Calculated properties

MoIrCo2 (space group P4/mmm, no. 123), Rh on the Ir site, 1/8 substitution by DFT (r2SCAN) -> electronic DOS in a window of about ±0.4 eV centered on the Fermi energy 0.776 states/eV per atom, degree of spin polarisation around E_F 9.14 %, total magnetic moment per cell 11.56 μ_B, largest local magnetic moment (spin contribution) 0.970 μ_B
ordered Hf0.125Zr0.25Ti0.625N (space group R3m, no. 160), O on the N site (site 6 of 8), 12.5% O substitution by DFT-PBEsol -> electronic DOS in a window of about ±0.4 eV centered on the Fermi energy 0.402 states/eV per atom
Ba4ZnAl (space group P4/mmm, no. 123), neutral interstitial Al, calculated in a cell of 24 atoms by DFT (r2SCAN) -> electronic DOS in a window of about ±0.4 eV centered on the Fermi energy 0.890 states/eV per atom
RhZn7 (space group Fm-3m, no. 225), neutral antisite Zn on the Rh sublattice, calculated in a cell of 32 atoms by r2SCAN+SOC -> electronic DOS in a window of about ±0.4 eV centered on the Fermi energy 0.256 states/eV per atom
La2Pd3Zn4Al (space group P-4m2, no. 115), neutral Pd monovacancy (5-fold site), calculated in a cell of 30 atoms by vdW-DF3-opt2 -> electronic DOS in a window of about ±0.4 eV centered on the Fermi energy 0.565 states/eV per atom
Si7C3Ge4 (space group P1) by mBEEF -> electronic DOS in a window of about ±0.4 eV centered on the Fermi energy 0.058 states/eV per atom
Ag2HgGeS2Te2 (space group Fmm2) by DFT (r2SCAN) -> electronic DOS in a window of about ±0.4 eV centered on the Fermi energy 0.100 states/eV per atom
HfPd3Te7Se (space group P3m1), Pt substituting for Pd (site 3 of 3), 1 in 9 by hybrid DFT (HSE06) -> electronic DOS in a window of about ±0.4 eV centered on the Fermi energy 0.343 states/eV per atom